r2SCAN gives triclinic LaNiC (P-1) a real part of the dielectric function at 633 nm of 5.1 and an imaginary part of the dielectric constant at a wavelength of 633 nm of 15. r2SCAN gives monoclinic Mg2Ag3Zn4 (C2/m) a real part of the dielectric function at 633 nm of -23 and an imaginary part of the dielectric constant at a wavelength of 633 nm of 22. r2SCAN predicts that rhombohedral Li3Si9B36C (R3m) has a real part of the dielectric function at 633 nm of 4.8 and an imaginary part of the dielectric constant at a wavelength of 633 nm of 1.9. r2SCAN gives monoclinic dinickel germanide (Ni2Ge) (P21/m) a real part of the dielectric function at 633 nm of -6.4 and an imaginary part of the dielectric constant at a wavelength of 633 nm of 20. r2SCAN predicts that orthorhombic ErPt3Al5 (Pnma) has a real part of the dielectric function at 633 nm of -8.7 and an imaginary part of the dielectric constant at a wavelength of 633 nm of 15. r2SCAN predicts that tetragonal MnCoAl2 (P4/mmm) has a real part of the dielectric function at 633 nm of 6.4 and an imaginary part of the dielectric constant at a wavelength of 633 nm of 18. r²SCAN+rVV10 predicts that Ba2Au3SnSb4 (P-4m2) has a real part of the dielectric function at 633 nm of 0.95 and an imaginary part of the dielectric constant at a wavelength of 633 nm of 19. r2SCAN predicts that tetragonal BaPdCuSn2 (P4/nmm) has a real part of the dielectric function at 633 nm of -9.2 and an imaginary part of the dielectric constant at a wavelength of 633 nm of 12. r2SCAN gives TaVIr2 (P4/mmm) a real part of the dielectric function at 633 nm of 8.6 and an imaginary part of the dielectric constant at a wavelength of 633 nm of 22. r2SCAN predicts that La6RuAu5 (Immm) has a real part of the dielectric function at 633 nm of -3.4 and an imaginary part of the dielectric constant at a wavelength of 633 nm of 23. r2SCAN predicts that monoclinic Ba2Ru2P2N (C2/m) has a real part of the dielectric function at 633 nm of 0.91 and an imaginary part of the dielectric constant at a wavelength of 633 nm of 12. r2SCAN predicts that orthorhombic MoZn3 (Cmmm) has a real part of the dielectric function at 633 nm of 6.4 and an imaginary part of the dielectric constant at a wavelength of 633 nm of 22. r2SCAN predicts that orthorhombic Mg2In3Sn (Fmmm) has a real part of the dielectric function at 633 nm of -34 and an imaginary part of the dielectric constant at a wavelength of 633 nm of 16. r2SCAN gives hexagonal MgCu2 (P63/mmc) a real part of the dielectric function at 633 nm of -16 and an imaginary part of the dielectric constant at a wavelength of 633 nm of 8.6. r2SCAN predicts that tetragonal ScZr12Zn3 (P4/mmm) has a real part of the dielectric function at 633 nm of -7.1 and an imaginary part of the dielectric constant at a wavelength of 633 nm of 21. r2SCAN predicts that orthorhombic MgAg3ZnAl (Cmcm) has a real part of the dielectric function at 633 nm of -16 and an imaginary part of the dielectric constant at a wavelength of 633 nm of 19. r2SCAN gives cubic Pr3InO (Pm-3m) a real part of the dielectric function at 633 nm of -0.10 and an imaginary part of the dielectric constant at a wavelength of 633 nm of 27. r2SCAN predicts that tetragonal VRh4Pt3 (I4/mmm) has a real part of the dielectric function at 633 nm of -27 and an imaginary part of the dielectric constant at a wavelength of 633 nm of 38. r2SCAN predicts that orthorhombic Ti2Ta2VB6 (Cmmm) has a real part of the dielectric function at 633 nm of 1.6 and an imaginary part of the dielectric constant at a wavelength of 633 nm of 19. r2SCAN predicts that trigonal ZnAlB (P3m1) has a real part of the dielectric function at 633 nm of -20 and an imaginary part of the dielectric constant at a wavelength of 633 nm of 35. r2SCAN gives tetragonal ZrTaFeRu (P4mm) a real part of the dielectric function at 633 nm of 7.7 and an imaginary part of the dielectric constant at a wavelength of 633 nm of 25. r2SCAN gives orthorhombic La2Pd5Ga4 (Fmmm) a real part of the dielectric function at 633 nm of -3.8 and an imaginary part of the dielectric constant at a wavelength of 633 nm of 13. r2SCAN predicts that tetragonal Ba2MgAl3Ge4 (P-4m2) has a real part of the dielectric function at 633 nm of 9.5 and an imaginary part of the dielectric constant at a wavelength of 633 nm of 16. r2SCAN predicts that monoclinic BaAg3Si2 (C2/m) has a real part of the dielectric function at 633 nm of -2.6 and an imaginary part of the dielectric constant at a wavelength of 633 nm of 11. r2SCAN predicts that monoclinic Mg2Pd2Pt3 (C2/m) has a real part of the dielectric function at 633 nm of -8.4 and an imaginary part of the dielectric constant at a wavelength of 633 nm of 24. r2SCAN predicts that SrNi2Ir (Pmmn) has a real part of the dielectric function at 633 nm of -4.4 and an imaginary part of the dielectric constant at a wavelength of 633 nm of 19. r²SCAN+rVV10 predicts that Ca6Sn2NSe (Fm-3m) has a real part of the dielectric function at 633 nm of 13 and an imaginary part of the dielectric constant at a wavelength of 633 nm of 3.8. r²SCAN+rVV10 predicts that trigonal HgBiAs (P3m1) has a real part of the dielectric function at 633 nm of -12 and an imaginary part of the dielectric constant at a wavelength of 633 nm of 55. r2SCAN gives tetragonal Zr5Pd4Zn (P4/mmm) a real part of the dielectric function at 633 nm of -9.1 and an imaginary part of the dielectric constant at a wavelength of 633 nm of 13. r2SCAN predicts that orthorhombic Ca8Pd3Ag2 (Cmmm) has a real part of the dielectric function at 633 nm of -10 and an imaginary part of the dielectric constant at a wavelength of 633 nm of 9.0. r2SCAN predicts that tetragonal RhAu2Zn4 (I4/mmm) has a real part of the dielectric function at 633 nm of -15 and an imaginary part of the dielectric constant at a wavelength of 633 nm of 7.8. r2SCAN gives monoclinic HfTi2Nb2 (P21/m) a real part of the dielectric function at 633 nm of -8.3 and an imaginary part of the dielectric constant at a wavelength of 633 nm of 20.